1. RhNi$_{4}$Al$_{5}$ (P3m1, No. 156), external pressure of 2 GPa: DFT-PBEsol volume 12.7 Å³ per atom
2. Pd$_{3}$Te$_{8}$ (R$\bar{3}$, No. 148), external pressure of 4 GPa: MS0 density of states within about 0.4 eV of the Fermi level 0.450 states/eV per atom
3. Al2Se3 (Pna21), at 3 GPa: DFT-HSE06 calculated band gap 1.77 eV; vs observed: Al2Se3 (wurtzite, P63mc) at ambient pressure: band gap 3.1 eV (298 K)
4. MnAg$_{2}$ (Pnma, No. 62): DFT-PBEsol magnetic moment 0.00 μB per atom
5. SnMoSe$_{3}$Te (Pm, No. 6): SOGGA11 (remark: doubtful: it includes the strain energy of another functional's geometry) formation energy -0.15 eV per atom
6. Ta3W2Mo3 (Imm2), -0.5% biaxial strain in the (010) plane: PET-MAD-S 1.6 (machine-learned potential) energy relative to the unstrained cell 0.919 meV/atom, mean in-plane stress, positive in tension -1.700 GPa
7. PbSnCuSe$_{3}$ (P2$_{1}$/m, No. 11): PET-OMat-S (machine-learned potential) formation energy -0.35 eV per atom
8. Al$_{3}$BN$_{4}$ (Imm2, No. 44): DFT-r2SCAN (remark: doubtful) hole mass (harmonic mean over directions) 1.003 m_e
9. BaSrLa$_{2}$CoTe$_{2}$O$_{12}$ (R3, No. 146): DFT-HSE06 formation energy -2.31 eV per atom
10. Pb$_{4}$Zn$_{2}$Se$_{3}$Te$_{3}$ (C2/m, No. 12), external pressure of 1.5 GPa: DFT-r2SCAN lattice constant a 18.54 Å, lattice constant b 4.242 Å, lattice constant c 8.846 Å, density 7.710 g/cm³, mean distance to the nearest neighbour 2.868 Å, shortest distance from Pb to its first shell of neighbours 2.977 Å
11. Al2CF2 (R-3m): HSE06+D3(BJ) calculated smallest direct gap 2.126 eV
12. Mn$_{4}$Co$_{8}$ZnIn$_{3}$ (Pm$\bar{3}$m, No. 221): PET-OMat-S (machine-learned potential) volume 12.8 Å³ per atom